At the PET-OMat-S (machine-learned potential) level, cubic spinel germanium(IV) nitride shows a ΔE relative to P63/m of 108.7 meV/atom.